Calculated properties

HSE06 hybrid DFT run on dysprosium oxide (Ia-3), dysprosium-site niobium, on the 8a site with 6 O neighbours at a mean 2.28 Å finished: closest niobium–oxygen distance, charge state -1 = 2.30 Å, off-center distance of the Nb dopant, charge state -1 = 0.01 Å